Computed values

According to transition-state theory on HSE06-D3(BJ)//r2SCAN+rVV10 with a CCSD(T) cluster correction, the etch step (*O)SiF3 + CHF3(g) → *OCHF2 + SiF4(g) (CHF3 breaking the last Si-O back bond; once the site has reacted with 2 HF) on a-SiO2 surface with OH coverage of 4.1 nm⁻² (initial d(Si-F) = 1.56, 1.57, 1.57 Å and d(Si-O) = 1.60 Å at the reacting Si, 1.60 Å bond broken, cell area 1.45 nm²) (remark: r2SCAN+rVV10 missed its lab check on barriers; one patch of a glass that a learned potential made; one site of one small amorphous model; the saddle may be that of another motion; the surface is metastable, as it has a lower form) has a log10 of the rate of crossing the barrier in s⁻¹ (from the gas at 1 Torr, per free site, 25 °C) of -33.1, a log10 of the rate of crossing the barrier in s⁻¹ (from the gas at 1 Torr, per free site, 250 °C) of -18.1, a log10 of the rate of crossing the barrier in s⁻¹ (from the gas at 1 Torr, per free site, 600 °C) of -10.0, a log10 of the rate constant of crossing the barrier in s⁻¹ (from the adsorbed state, 25 °C) of -25.5 and a log10 of the rate constant of crossing the barrier in s⁻¹ (from the adsorbed state, 250 °C) of -9.3.